Computed values

crystal & space group & method & remark & formation enthalpy [eV per atom] & measured \\
\hline
Mg2Hg2ZnS5 & R3m & r2SCAN & - & -0.93 & - \\
Sr2SeH2 & #164 & PBEsol & - & -1.15 & - \\
Mn2FeZn & #123 & HSE06 & doubtful: the cell isn't fully relaxed & 0.14 & - \\
LaRhSi & #129 & SevenNet-0 (machine-learned potential) & - & -0.97 & - \\
Sc2AlN3 & #47 & r2SCAN & - & -1.81 & - \\
BaPtSb & #187 & LDA & - & -0.95 & - \\
GaS & #42 & rVV10 & - & -0.75 & GaS (P63/mmc): formation enthalpy -194.1 kJ/mol (298 K) \\
K2LiSb & #216 & r2SCAN & - & -0.53 & - \\
Ba4Tl3InBi4 & #8 & PET-OMat-S (machine-learned potential) & - & -0.57 & - \\
Be3MgS2Se2 & #160 & HSE06 & doubtful: it includes the strain energy of another functional's geometry & -1.05 & - \\
K2InTlI6 & #146 & PET-OMat-S (machine-learned potential) & - & -1.04 & - \\
TiHfV2N4 & P3m1 & TPSS & - & -1.28 & - \\